Crystal, Space group, Case, Method, Remark, Result
AlTaO4, C2/m, interstitial N, r2SCAN meta-GGA, with one O atom pushed out of its site, binding energy of an extra nitrogen atom to the host lattice -3.73 eV; relaxation volume Ω_rel of an interstitial nitrogen atom 4.0 Å3
Al9 Sr5, #166, interstitial N atom, r2SCAN meta-GGA, in a cell of 14 atoms, binding energy of an extra nitrogen atom to the host lattice 1.25 eV; relaxation volume Ω_rel of an interstitial nitrogen atom 9.6 Å3
C2 Mo2 V1, #166, interstitial N atom, r2SCAN meta-GGA, -, binding energy of an extra nitrogen atom to the host lattice 0.71 eV; relaxation volume Ω_rel of an interstitial nitrogen atom 4.1 Å3; N-induced change in net cell magnetic moment (one atom added) 0.00 μ_B
Sb1 Si2 Ti5, #140, interstitial N atom, r2SCAN meta-GGA, -, binding energy of an extra nitrogen atom to the host lattice 2.87 eV; relaxation volume Ω_rel of an interstitial nitrogen atom 4.4 Å3; N-induced change in net cell magnetic moment (one atom added) 0.00 μ_B
D03 Ta3W, -, interstitial N atom, r2SCAN meta-GGA, -, binding energy of an extra nitrogen atom to the host lattice 2.39 eV; relaxation volume Ω_rel of an interstitial nitrogen atom 6.8 Å3; N-induced change in net cell magnetic moment (one atom added) 0.00 μ_B
Zr8C4O, P-4m2, interstitial N, r2SCAN meta-GGA, -, binding energy of an extra nitrogen atom to the host lattice 4.42 eV; relaxation volume Ω_rel of an interstitial nitrogen atom -0.8 Å3; N-induced change in net cell magnetic moment (one atom added) 0.00 μ_B
C2 Ti1 V2, #71, interstitial N atom, r2SCAN meta-GGA, -, binding energy of an extra nitrogen atom to the host lattice 2.59 eV; relaxation volume Ω_rel of an interstitial nitrogen atom -1.1 Å3; N-induced change in net cell magnetic moment (one atom added) 0.00 μ_B
epsilon-Cu3Sn, Pmmn, interstitial N, r2SCAN meta-GGA, -, binding energy of an extra nitrogen atom to the host lattice -1.80 eV; relaxation volume Ω_rel of an interstitial nitrogen atom 14.8 Å3; N-induced change in net cell magnetic moment (one atom added) 0.00 μ_B
Cu1 Mg2 Sc1, #63, interstitial N atom, r2SCAN meta-GGA, -, binding energy of an extra nitrogen atom to the host lattice 2.37 eV; relaxation volume Ω_rel of an interstitial nitrogen atom 0.0 Å3; N-induced change in net cell magnetic moment (one atom added) 0.00 μ_B
Pd1 Ti2 W1, #123, interstitial N atom, r2SCAN meta-GGA, -, binding energy of an extra nitrogen atom to the host lattice 1.91 eV; relaxation volume Ω_rel of an interstitial nitrogen atom 7.7 Å3; N-induced change in net cell magnetic moment (one atom added) 0.00 μ_B
FeCo2B, Pnma, interstitial N, r2SCAN meta-GGA, -, binding energy of an extra nitrogen atom to the host lattice -1.57 eV; relaxation volume Ω_rel of an interstitial nitrogen atom 5.2 Å3; N-induced change in net cell magnetic moment (one atom added) -2.8 μ_B
Sc3C4, P4/mnc, interstitial N, r2SCAN meta-GGA, -, binding energy of an extra nitrogen atom to the host lattice 0.69 eV; relaxation volume Ω_rel of an interstitial nitrogen atom 5.2 Å3; N-induced change in net cell magnetic moment (one atom added) 0.00 μ_B